Simulation summary

* Y2InSi2 (#55): r²SCAN σ_abs/V for a small spherical nanoparticle in water at λ = 400–700 nm 13 μm²/μm³, σ_abs/V for a small spherical nanoparticle in water at λ = 700–1350 nm 4.7 μm²/μm³
* Tl3AgMn2Cl8 (#164): HSE theoretical minimum direct band gap 4.21 eV, theoretical energy gap including spin-orbit interaction 3.77 eV
* RuAl8 (#139): r²SCAN spectral extent of optical hyperbolicity 0.00 eV, average interband contribution to Im(ε) in the 800–2500 nm range 74
* TmNi4Au (#216): r²SCAN (remark: 4f moments left out) logarithmic volume derivative of the magnetic moment 2.48, bulk modulus 166 GPa
* KLi2Tl3I6 (#12): r2SCAN+rVV10 average Bader volume per K atom 21.4 Å3, average Bader volume per Li atom 4.6 Å3, average Bader volume per Tl atom 33.9 Å3, average Bader volume per I atom 51.7 Å3
* Sr2Pd3O8 (R-3m): r²SCAN K/μ 2.98, longitudinal sound velocity vL 5.54 km/s, speed of sound (transverse waves) 2.67 km/s, Debye sound velocity vD 3.00 km/s, characteristic Debye temperature Θ 371 K, theoretical minimum κL 1.0 W/(m·K)
* Ca2LaBi5 (#139): r2SCAN+rVV10 spectral extent of optical hyperbolicity 0.00 eV, average interband contribution to Im(ε) in the 800–2500 nm range 28
* Hf3Rh4Cu (Pmmm): r²SCAN closest Hf–Rh contact distance 2.61 Å, closest Rh–Cu contact distance 2.75 Å
* V5Mn4Ga (#123): r²SCAN number of electrons in occupied 3d states per V atom 3.9, barycentre of the filled part of the V 3d band referenced to the Fermi energy -1.84 eV, number of electrons in occupied 3d states per Mn atom 5.8, barycentre of the filled part of the Mn 3d band referenced to the Fermi energy -2.44 eV, number of electrons in occupied 4s states per Ga atom 1.2, barycentre of the filled part of the Ga 4s band referenced to the Fermi energy -7.09 eV
* Ni2Si (#129): r²SCAN average Bader volume per Ni atom 11.3 Å3, average Bader volume per Si atom 11.1 Å3
* C10H10Br2O2 (Cc): r2SCAN+rVV10 bulk elastic modulus 12 GPa
* C8H16CuN2O5 (#59): r2SCAN+rVV10 theoretical density 1.90 g/cm^3
* Cu3Ag (C2/c): r²SCAN absorptive part of the interband relative permittivity at 0.5 eV 14, absorptive part of the interband relative permittivity at 0.75 eV 3.9, absorptive part of the interband relative permittivity at 1 eV 1.8, absorptive part of the interband relative permittivity at 1.25 eV 0.94, absorptive part of the interband relative permittivity at 1.5 eV 0.58, absorptive part of the interband relative permittivity at 2 eV 5.7
* Hg3BeSe4 (I-42m): GW (G0W0 from HSE06) theoretical band gap Eg 1.06 eV
* Cs2RbCo(CN)6 (#14): r²SCAN shear modulus G 5.1 GPa, Young's modulus of elasticity 13.8 GPa, ν 0.35, theoretical density 2.63 g/cm^3, bulk modulus 15.2 GPa, elastic anisotropy (universal index) 0.98
* Rb2AgPdF6 (#225): r²SCAN σ_abs/V for a small spherical nanoparticle in water at λ = 400–700 nm 27 μm²/μm³, σ_abs/V for a small spherical nanoparticle in water at λ = 700–1350 nm 14 μm²/μm³
* YNi2Zn10 (#63): r²SCAN ωp 3.95 eV, root-mean-square Fermi velocity 4.69 ×10⁵ m/s, ρ0 × λ 16.0 ×10⁻¹⁶ Ω m², lowest plasma frequency ωp 3.68 eV, ωp,max 4.20 eV, ρ × λ (best axis) 15.1 ×10⁻¹⁶ Ω m²
* Fe3Cr2Sn(PO4)6 (#1): r2SCAN+U mean atomic volume 12.2 A^3/atom
* Rb2W2O3(O2)4·3H2O (#2): r2SCAN shifted to the HSE06 gap static refractive index n(0) 1.73, high-frequency dielectric constant 2.98, index of refraction at 589 nm 1.75, birefringence Δn at long wavelengths 0.053, Δn at 589 nm 0.057, V-number 40
* Tl2U2S5 (#64): r2SCAN+rVV10 energy separation to the next valence band of the same spin 0.07 eV
* C6H9N15O4 (#2): r2SCAN+rVV10 shifted to the HSE06 gap static refractive index n(0) 1.85, high-frequency dielectric constant 3.41, index of refraction at 589 nm 1.93, birefringence Δn at long wavelengths 0.384, Δn at 589 nm 0.436, threshold energy for direct absorption of 1 per micrometer 3.26 eV
* La2Ni3AlSi4 (#115): r²SCAN number of electrons in occupied 5d states per La atom 2.4, barycentre of the filled part of the La 5d band referenced to the Fermi energy -2.93 eV, number of electrons in occupied 4f states per La atom 0.2, barycentre of the filled part of the La 4f band referenced to the Fermi energy -1.96 eV, number of electrons in occupied 3d states per Ni atom 8.9, barycentre of the filled part of the Ni 3d band referenced to the Fermi energy -2.18 eV
* Na2BaCuV2O8 (#15): r²SCAN hole effective mass along [010] 30 mₑ, mh* at 11° from [10−1] 32 mₑ, hole effective mass mh* at 22° from the (100) normal 36 mₑ
* CsThTe2Br (#11): r2SCAN+rVV10 shifted to the HSE06 gap 589 nm index of refraction with vibration direction approximately normal to (100) 2.32, principal index of refraction at λ = 589 nm with vibration direction 8° from c 2.55, refractive index along the b axis at 589 nm 2.83